Simulation summary

[r²SCAN+rVV10] clean NiSi(010) slab (Miller indices referred to the Pnma cell with b shortest), C atom (bonded to H, C and S, and to Ni of the surface) of intact adsorbed thiophene, adsorbed at a surface density of 0.89 × 10¹⁴ per cm² (remark: the thin slab distorts; the surface is metastable, as it has a lower form): C–H bond length = 1.08 angstrom, length of the C–C bond = 1.39 angstrom, C–S bond length = 1.78 angstrom, d(C–Ni_surf) = 2.10 angstrom, height relative to the topmost heavy atom of the surface before adsorption = 2.1 angstrom
[r²SCAN+rVV10] pristine Ru(0001), C atom (bonded to 3 H and Pt) of intact adsorbed Pt(MeCp)Me3, adsorbed at a surface density of 0.99 × 10¹⁴ per cm² (remark: partly dissociated, with a bond stretched by over 18%; at best metastable, as a reacted form is lower): C–H bond length = 1.09 angstrom, C–Pt bond length = 2.13 angstrom, height relative to the topmost heavy atom of the surface before adsorption = 4.6 angstrom
[r²SCAN+rVV10] hydroxylated (-111) surface of monoclinic HfO2 with 2.3 terminal and 2.3 bridging OH groups per nm², C atom (bonded to H, C and N; 2.6 Å above the adsorbate-free surface's top heavy atom) of intact adsorbed imidazole, adsorbed at a surface density of 0.76 × 10¹⁴ per cm²: C–H bond length = 1.08 angstrom, length of the C–C bond = 1.36 angstrom, C–N bond length = 1.38 angstrom
[r²SCAN+rVV10] TiN(100) (clean surface), C atom (bonded to 2 H, C and S) of intact adsorbed BuSH, adsorbed at a surface density of 0.86 × 10¹⁴ per cm²: C–H bond length = 1.09 angstrom, length of the C–C bond = 1.52 angstrom, C–S bond length = 1.83 angstrom, height relative to the topmost heavy atom of the surface before adsorption = 3.2 angstrom
[r²SCAN+rVV10] amorphous SiO2 with 4.1 OH per nm², C atom (in a molecule with no bond to the surface; bonded to H, 2 C and Co; one of 5 alike) of intact adsorbed CoCp(CO)2, coverage 0.69 per nm² (remark: one small patch, and a learned potential made the glass; the surface is metastable, as it has a lower form): C–H bond length = 1.08 angstrom, smallest bond length d(C–C) = 1.41 angstrom, longest C–C bond length = 1.44 angstrom, C–Co bond length = 2.09 angstrom, height relative to the topmost heavy atom of the surface before adsorption = -1.1 angstrom
[r²SCAN+rVV10] clean (-111) face of ZrO2 in the monoclinic phase, C atom (bonded to H and 2 C; one of 3 alike) of intact adsorbed pyridine, adsorbed at a surface density of 0.75 × 10¹⁴ per cm²: C–H bond length = 1.08 angstrom, smallest bond length d(C–C) = 1.38 angstrom, longest C–C bond length = 1.39 angstrom, height relative to the topmost heavy atom of the surface before adsorption = 3.1 angstrom
[r²SCAN+rVV10] gaseous isobutene, C atom (bonded to 3 H and C; one of 2 alike), isolated molecule: C–H bond length = 1.09 angstrom, length of the C–C bond = 1.50 angstrom
[r²SCAN+rVV10] bare α-Al2O3(0001), C atom (bonded to H, 2 C and Zr) of intact adsorbed ZrCp(NMe2)3, coverage 0.73 per nm² (remark: partly dissociated, with a bond stretched by over 18%; at best metastable, as a reacted form is lower): C–H bond length = 1.09 angstrom, smallest bond length d(C–C) = 1.42 angstrom, longest C–C bond length = 1.46 angstrom, C–Zr bond length = 2.56 angstrom, height relative to the topmost heavy atom of the surface before adsorption = 3.2 angstrom
[r²SCAN+rVV10] RuAl(110) (clean surface), C atom (in C10H9Ru; bonded to H and 2 C, and to Ru of the surface) of reacted RuCp2 (split into C10H9Ru (on Al and Ru) and H (on Ru)), adsorbed at a surface density of 1.00 × 10¹⁴ per cm² (remark: other products may be lower): C–H bond length = 1.09 angstrom, length of the C–C bond = 1.47 angstrom, d(C–Ru_surf) = 2.13 angstrom, height relative to the topmost heavy atom of the surface before adsorption = 2.2 angstrom
[r²SCAN+rVV10] gaseous benzotriazole, C atom (bonded to H and 2 C; C-C 1.38 to 1.40 Å), single molecule in vacuum: C–H bond length = 1.08 angstrom
[r²SCAN+rVV10] pristine Cu(111), C atom (in C2H5; bonded to 2 H and C, and to 3 Cu of the surface) of reacted ZnEt2 (split into C2H5Zn (on Cu) and C2H5 (on Cu)), adsorbed at a surface density of 0.67 × 10¹⁴ per cm² (remark: other products may be lower): C–H bond length = 1.11 angstrom, length of the C–C bond = 1.54 angstrom, minimum C–Cu bond distance to the substrate = 2.21 angstrom, C-Cu bond length to surface (max) = 2.28 angstrom, height relative to the topmost heavy atom of the surface before adsorption = 1.8 angstrom
[RPBE at r²SCAN's lattice] cubic diamond (carbon), complex of H in an interstitial position and a C self-interstitial, charge state -1, Cs symmetry: bond length r(C–H) in the defect centre = 1.021 angstrom
[r²SCAN+rVV10] pristine Rh(111), C atom (in C4H4S; bonded to H and 2 C, and to Rh of the surface; one of 2 alike) of reacted thiophene (rearranged), adsorbed at a surface density of 1.01 × 10¹⁴ per cm² (remark: other products may be lower): C–H bond length = 1.09 angstrom, smallest bond length d(C–C) = 1.42 angstrom, longest C–C bond length = 1.46 angstrom, d(C–Rh_surf) = 2.14 angstrom, height relative to the topmost heavy atom of the surface before adsorption = 2.1 angstrom
[r²SCAN+rVV10] pristine Mo(110), C atom (bonded to H and 2 C, and to Mo of the surface) of intact adsorbed acetylacetone (enol), adsorbed at a surface density of 0.89 × 10¹⁴ per cm²: C–H bond length = 1.08 angstrom, smallest bond length d(C–C) = 1.43 angstrom, longest C–C bond length = 1.46 angstrom, d(C–Mo_surf) = 2.22 angstrom, height relative to the topmost heavy atom of the surface before adsorption = 2.3 angstrom
[r²SCAN+rVV10] gaseous tris(acetylacetonato)indium (In(acac)3), C atom (bonded to H and 2 C; one of 3 alike), single molecule in vacuum: C–H bond length = 1.08 angstrom, length of the C–C bond = 1.40 angstrom
[r²SCAN+rVV10] pristine W(110), C atom (in C6H5CoO; bonded to H, 2 C and Co; one of 5 alike) of the adsorbed product of the step CoCp(CO)2 → Co(C5H5)(CO)* + CO*, adsorbed at a surface density of 0.88 × 10¹⁴ per cm² (remark: the product may have lower forms): C–H bond length = 1.08 angstrom, length of the C–C bond = 1.42 angstrom, C–Co bond length = 2.10 angstrom, height relative to the topmost heavy atom of the surface before adsorption = 3.7 angstrom
[r²SCAN+rVV10] gaseous N,N'-diisopropylformamidine (HiPr-fmd), C atom (bonded to 3 H and C; the lower in binding energy of 2 such; one of 2 alike), isolated molecule: C–H bond length = 1.09 angstrom, length of the C–C bond = 1.53 angstrom
[r²SCAN+rVV10] 2×1-reconstructed Si(100) slab with both atoms of every dimer singly H-terminated, C atom (in C2H2; bonded to H and C, and to Si of the surface; one of 2 alike) of reacted C2H2 (inserted into a surface Si-Si bond), adsorbed at a surface density of 0.85 × 10¹⁴ per cm² (remark: other products may be lower): C–H bond length = 1.09 angstrom, length of the C–C bond = 1.34 angstrom, d(C–Si_surf) = 1.87 angstrom, height relative to the topmost heavy atom of the surface before adsorption = 1.5 angstrom
[r²SCAN+rVV10] Si0.5Ge0.5(100)-2×1 with 1 ML of H (one on every dimer atom), C atom (in CH3; bonded to 3 H, and to Si of the surface) of reacted CH2 (turned into CH3 (with H from the slab, on Si)), adsorbed at a surface density of 0.82 × 10¹⁴ per cm² (remark: one random arrangement of the alloy; other products may be lower): C–H bond length = 1.09 angstrom, d(C–Si_surf) = 1.88 angstrom, height relative to the topmost heavy atom of the surface before adsorption = 1.8 angstrom
[r²SCAN+rVV10] bare MgO(100), C atom (bonded to 2 H, C and Zn; one of 2 alike) of intact adsorbed ZnEt2, coverage 0.71 per nm²: C–H bond length = 1.10 angstrom, length of the C–C bond = 1.54 angstrom, C–Zn bond length = 1.98 angstrom, height relative to the topmost heavy atom of the surface before adsorption = 2.8 angstrom
[r²SCAN+rVV10] pristine Ir(111), C atom (bonded to H and 2 C, and to Ir of the surface; one of 4 alike) of intact adsorbed benzotriazole, adsorbed at a surface density of 0.98 × 10¹⁴ per cm²: C–H bond length = 1.09 angstrom, smallest bond length d(C–C) = 1.43 angstrom, longest C–C bond length = 1.49 angstrom, d(C–Ir_surf) = 2.19 angstrom, height relative to the topmost heavy atom of the surface before adsorption = 2.2 angstrom
[r²SCAN+rVV10] clean Si-Co-Si trilayer-terminated CoSi2(111), C atom (in C4H12NSi; bonded to 2 H, N and C; one of 2 alike) of reacted SiH3(NEt2) (split into C4H12NSi (on Co and Si) and H (on Co and Si)), adsorbed at a surface density of 0.91 × 10¹⁴ per cm² (remark: other products may be lower): C–H bond length = 1.09 angstrom, C–N bond length = 1.50 angstrom, length of the C–C bond = 1.51 angstrom, height relative to the topmost heavy atom of the surface before adsorption = 2.9 angstrom
[r²SCAN+rVV10] gaseous tetraethyltin (SnEt4), C atom (bonded to 2 H, C and Sn; one of 4 alike), single molecule in vacuum: C–H bond length = 1.09 angstrom, length of the C–C bond = 1.53 angstrom, C–Sn bond length = 2.17 angstrom
[r²SCAN+rVV10] gaseous tert-butylhydrazine (tBuNHNH2), C atom (bonded to 3 H and C; one of 3 alike), single molecule in vacuum: C–H bond length = 1.09 angstrom, length of the C–C bond = 1.53 angstrom